formula  system  method  remark  initial-state In 1s binding-energy shift (relative to its element's mean in the defect-free film) [eV]  initial-state In 1s binding-energy shift (relative to the same atom without the defect) [eV]
In-Ga-O in the amorphous phase (In:Ga at. ratio 2:1)  In atom (bonded to 5 O and 1 H; to 6 O without the defect; 2.17 Å from the defect) at an O vacancy holding two H (charge +2; as one H on metal and a hydroxyl; the missing O was bonded to 2 In and 1 Ga; nearest metals Ga at 1.9 Å, In at 2.2 Å, In at 2.2 Å, In at 3.4 Å and In at 3.7 Å)  r2SCAN meta-GGA  not checked against measurements; a learned potential made the glass; without the cell's charged background, about 0.2 eV higher per unit of positive charge; with the core hole its sign may differ  0.09  0.46
amorphous oxide with a metal composition of In:Ga:Zn = 3:2:1  In atom (bonded to 5 O; 3.50 Å from the defect) at interstitial H (charge +1; as a hydroxyl; nearest metals Zn at 2.3 Å, In at 2.4 Å, In at 2.6 Å, In at 2.7 Å and In at 3.5 Å)  r2SCAN meta-GGA  not checked against measurements; a learned potential made the glass; without the cell's charged background, about 0.2 eV higher per unit of positive charge; with the core hole its sign may differ  0.14  0.02
In-Zn-O in the amorphous phase (In:Zn at. ratio 5:1)  In atom (bonded to 6 O; 3.81 Å from the defect) at an O vacancy holding one H (charge +1; as H on metal; the missing O was bonded to 2 In and 2 Zn; nearest metals Zn at 1.9 Å, In at 2.2 Å, In at 2.3 Å, Zn at 2.7 Å and In at 3.8 Å)  r2SCAN meta-GGA  not checked against measurements; a learned potential made the glass; without the cell's charged background, about 0.2 eV higher per unit of positive charge; with the core hole its sign may differ  0.04  0.04
amorphous In-Ga-Zn oxide (In:Ga:Zn = 5:1:6)  In atom (bonded to 5 O; to 6 O without the defect; 2.90 Å from the defect) at interstitial H (charge -1; as a hydroxyl; nearest metals Zn at 2.3 Å, Zn at 2.6 Å, In at 2.7 Å, In at 2.9 Å and In at 2.9 Å)  r2SCAN meta-GGA  not checked against measurements; a learned potential made the glass; it may ionize in a larger cell; metals trap two of the electrons, and in HSE06 such forms are almost never as stable as charge +1; includes a lasting rearrangement of the glass; without the cell's charged background, about 0.2 eV higher per unit of positive charge; with the core hole its sign may differ  -0.20  0.33
In-Zn-O in the amorphous phase (In:Zn at. ratio 1:2)  In atom (with a share of the trapped electrons; neighbours O at 2.13, 2.18, 2.26 and 2.29 Å; nearest metal In at 3.02 Å; 2.2 Å from the defect) at an O vacancy holding one H (charge -1; as H on metal; the missing O was bonded to 3 In and 1 Zn; nearest metals In at 2.2 Å, In at 2.2 Å, Zn at 2.3 Å, In at 2.3 Å and In at 3.1 Å)  r2SCAN meta-GGA  not checked against measurements; a learned potential made the glass; it may ionize in a larger cell; metals trap two of the electrons, and in HSE06 such forms are almost never as stable as charge +1; without the cell's charged background, about 0.2 eV higher per unit of positive charge; with the core hole its sign may differ  0.16  0.13
amorphous oxide with a metal composition of In:Ga:Zn = 5:1:3  In atom (bonded to 5 O; 2.92 Å from the defect) at two interstitial H from a split H2 (charge 0; as one H on metal and a hydroxyl; the metals nearest to either H are Zn at 1.7 Å, Zn at 2.0 Å, In at 2.5 Å, In at 2.6 Å and In at 2.6 Å)  r2SCAN meta-GGA  not checked against measurements; a learned potential made the glass; with the core hole its sign may differ  -0.10  -0.01
In-Ga-O in the amorphous phase (In:Ga at. ratio 3:1)  In atom (neighbours O at 2.01, 2.18, 2.19, 2.31 and 2.34 Å; H at 1.86 Å; nearest metal In at 3.12 Å; 1.86 Å from the defect) at an O vacancy holding one H (charge +1; as H on metal; the missing O was bonded to 3 In and 1 Ga; nearest metals In at 2.0 Å, In at 2.1 Å, Ga at 2.1 Å, In at 2.7 Å and Ga at 3.7 Å)  r2SCAN meta-GGA  not checked against measurements; a learned potential made the glass; without the cell's charged background, about 0.2 eV higher per unit of positive charge; with the core hole its sign may differ  0.10  0.31
In-Zn-O in the amorphous phase (In:Zn at. ratio 2:1)  In atom (bonded to 6 O; 3.37 Å from the defect) at an O vacancy with one H 3.3 Å away (charge -1; as H on metal; the missing O was bonded to 3 In and 1 Zn; the metals nearest to the vacant site are In at 1.8 Å, In at 1.9 Å, In at 2.0 Å, In at 3.4 Å and In at 3.5 Å)  r2SCAN meta-GGA  not checked against measurements; a learned potential made the glass; metals trap two of the electrons, and in HSE06 such forms are almost never as stable as charge +1; without the cell's charged background, about 0.2 eV higher per unit of positive charge; with the core hole its sign may differ  0.61  -0.14